Calculated properties

V₂S₂SeTe, two-dimensional structure
functional: RPBE
remark: doubtful: it includes the strain energy of another functional's geometry
formation energy: -0.7 eV atom⁻¹

SnSi3 in P-4m2
functional: GGA-PBE
remark: without LO-TO splitting
maximum zone-center phonon frequency (no LO-TO splitting): 443 1/cm

SnGe₆Si in Cm, no. 8, +3% biaxial strain in (001), no Poisson relaxation
functional: PET-OMAD-S (machine-learned potential)
total energy per atom referenced to zero strain: 17.96 meV atom⁻¹
mean biaxial stress (tension positive): 3.731 GPa

La₂FeAlO₆ in Fm3̄m, no. 225
functional: GGA-PBEsol
remark: doubtful
ρ: 6.748 g/cm^3
cell parameter a: 7.660 Å
average of the 6 shortest interatomic distances from the Fe site: 1.963 Å

3R-MoS₂
functional: GW (G0W0 from PBE)
theoretical direct gap E_g,dir: 2.210 eV

gamma-TiCu in P4/nmm, no. 129
functional: GGA-PBEsol
average DOS within approximately ±0.2 eV of the Fermi level: 0.602 states/eV per atom
mean Fermi velocity ⟨v_F⟩: 3.928 10⁵ m/s
T_m: 1208 K
measured: melting point 984 °C (δ, CuTi type, congruent)

Nb4W3Mo in Pm, -4.5% biaxial strain in the (001) plane
functional: GGA-PBE
average DOS within approximately ±0.2 eV of the Fermi level: 0.572 states/eV per atom
total energy per atom referenced to zero strain: 70.31 meV atom⁻¹
mean biaxial stress (tension positive): -15.85 GPa

MoSeTe in P-6m2, +2% biaxial strain in the (0001) plane
functional: PET-OMat-S+D3(BJ) (machine-learned potential)
volume: 22 Å³ per atom